| formula | space group | theory | remark | theoretical direct band gap [eV] | theoretical E<sub>g</sub> (with SOC) [eV] | theoretical E<sub>g</sub>^dir (with SOC) [eV] |
|---|---|---|---|---|---|---|
| TmBi2O4Br | P4/mmm | HSE06 | 4f levels left out | 2.86 | 2.18 | 2.69 |